Simulation summary

When NaMoF₄ in #14 is calculated with r²SCAN, the shear modulus is 17 GPa and the Young's modulus is 45 GPa.
We ran r²SCAN on RbAuO2 in Pmmm and found that its shear modulus is 25 GPa and its Young's modulus is 66 GPa.
We ran r²SCAN on Chevrel phase MgMo₆S₈ and found that its shear modulus is 18 GPa and its Young's modulus is 51 GPa.
We ran r²SCAN+rVV10 on KBa₃Hf₂Nb₂O₁₂ in #115 and found that its shear modulus is 108 GPa and its Young's modulus is 272 GPa.
We ran r²SCAN+rVV10 on PdTe3 in R-3m and found that its shear modulus is 10 GPa and its Young's modulus is 29 GPa.
When Be₃TeSe₂ in #36 is calculated with r²SCAN+rVV10, the shear modulus is 51 GPa and the Young's modulus is 124 GPa.
When Sn₂TeSe in #4 is calculated with r²SCAN+rVV10, the shear modulus is 17 GPa and the Young's modulus is 43 GPa.
When ZnRh₂Se₄ in #227 is calculated with r²SCAN+rVV10, the shear modulus is 39 GPa and the Young's modulus is 103 GPa.
We ran r²SCAN on Lu₆Th₂V₅Re₃B₃₂ in #6 and found that its shear modulus is 207 GPa and its Young's modulus is 475 GPa.
We ran r²SCAN+rVV10 on antiperovskite Sr₃GeO in #62 and found that its shear modulus is 37 GPa and its Young's modulus is 89 GPa.
When MgRh2S4 in Fd-3m is calculated with r²SCAN, the shear modulus is 39 GPa and the Young's modulus is 103 GPa.
When ZrTeSe₂ in #11 is calculated with r²SCAN+rVV10, the shear modulus is 17 GPa and the Young's modulus is 40 GPa.
When ThOsSb3 in Pbcm is calculated with r²SCAN, the shear modulus is 55 GPa and the Young's modulus is 141 GPa.
We ran r²SCAN+rVV10 on BiOCl in #166 and found that its shear modulus is 15.8 GPa and its Young's modulus is 41.2 GPa.
We ran r²SCAN+rVV10 on SrAl₂Te₄ in #97 and found that its shear modulus is 18 GPa and its Young's modulus is 45 GPa.
We ran GGA-PBEsol on HfNb₂Sn in #131 and found that its shear modulus is 37 GPa and its Young's modulus is 102 GPa.
When MnCoNi₆ in #225 is calculated with r²SCAN, the shear modulus is 102 GPa and the Young's modulus is 261 GPa.
We ran r²SCAN+U on Lu₃BiMo₂O₁₂ in #5 and found that its shear modulus is 49 GPa and its Young's modulus is 128 GPa.
When ZrAuAl in F-43m is calculated with r²SCAN, the shear modulus is 60 GPa and the Young's modulus is 156 GPa.
We ran r²SCAN on Mg₃Ti₄N₇ in #12 and found that its shear modulus is 182 GPa and its Young's modulus is 432 GPa.
When ZnAlBiTe in #156 is calculated with r²SCAN+rVV10, the shear modulus is 25 GPa and the Young's modulus is 63 GPa.
We ran r²SCAN on NaZrSe₂ in #141 and found that its shear modulus is 34 GPa and its Young's modulus is 88 GPa.
We ran r²SCAN on TiMo₃N₄ in #42 and found that its shear modulus is 224 GPa and its Young's modulus is 556 GPa.
When Co2NiB in Pnma is calculated with r²SCAN, the shear modulus is 92 GPa and the Young's modulus is 245 GPa.